First-principles data

CuBiO2 (P21/m) (-2.25% biaxial strain in the (001) plane) was studied in PBEsol, where its longest Bi–neighbour distance in the first coordination sphere equals 2.671 Å and its relative change in the (001) interplanar spacing equals 3.119 %.
Within r2SCAN, MnP-type VS (under uniaxial strain of -0.8% in the [100] direction) is found to have a DOS near EF (about ±0.2 eV) of 0.868 states/eV per atom.
Within N12, CrPt7 intermetallic (I4/mmm) (under uniaxial strain of +3% in the [001] direction, other dimensions fixed) (remark: doubtful) is found to have a net magnetization of 0.34 μ_B/atom.
TiMnTe4 (titanium manganese telluride) (C2/m) (external pressure of 4 GPa) was studied in MS1, where its net magnetization equals 0.56 μ_B/atom.
WNb (R-3m) was studied in r2SCAN, where its E_f equals 0.44 eV per atom.
Within PBEsol, MgZnSn2P4O16 (C2/m) is found to have a harmonic average of the effective mass of holes over crystal directions of 1.927 m_0.
RaPtCl6 (radium platinum chloride) (R-3m) was studied in LDA, where its median ħω of optical transitions equals 6.018 eV.
1T-PtS2 (shear strain of +4.5% between the [11-20] and [0001] directions) was studied in optB88-vdW, where its theoretical lowest direct band-gap energy E_dir equals 0.666 eV.